Simulation summary

## WMoSe$_{3}$Te (C2/m, no. 12), two-dimensional crystal, 1-layer slab
SevenNet-l3i5+D3(BJ) (machine-learned potential) results
ΔE$_{f}$: -0.4 eV per atom

## Al3PAs2 (P3m1)
r2SCAN+D3(BJ) results
remark: doubtful: it includes the strain energy of another functional's geometry
ΔE$_{f}$: -0.6 eV per atom